vdW-DF run on GeCr2SiTe6 (R3, No. 146) finished: net moment = 0.60 μB/atom
rSCAN run on Si4Ge3Sn (P3m1, No. 156), neutral vacancy on the Ge sublattice (next to 4 Si), 32-atom cell, μ_i = μ_i(pure element) (remark: doubtful: it includes the strain energy of another functional's geometry) finished: defect formation energy = 3.48 eV
rev-vdW-DF2 run on ZrSn2S6 (zirconium tin sulfide) (C2/m, No. 12), isolated sheet, 2 ML finished: mean electron mass = 0.66 m_e
PBE+D4 run on CaN2 (calcium nitride) (I4/mmm, No. 139), (100) facet, 7.1 Å thick film finished: work function = 2.50 eV
PBE+D3(BJ) run on Nb2S3Se (P3m1, No. 156), neutral vacancy on the S sublattice (site 4 of 6), 36-atom cell, μ_i = μ_i(pure element) finished: defect formation energy = 2.62 eV
PBEsol run on GeSi13 (Cm), neutral Ge-on-Si antisite (site 1 of 13), 42-atom cell finished: calculated widest gap near the Fermi level = 0.472 eV, calculated gap between filled and empty levels = 0.472 eV
PW91 run on (10-10)-oriented wurtzite ZnTe surface (P63mc, No. 186), 7.5 Å thick film (remark: doubtful: it includes the strain energy of another functional's geometry) finished: surface energy = 0.21 J/m2; vs observed: ZnTe (F-43m): surface energy = 0.56 J/m² ((110) face, fracture energy, fracture experiments)
PBEsol+U run on (0001)-oriented ilmenite NiTiO3 surface, 4.6 Å thick film finished: largest spin moment on one atom = 1.706 μB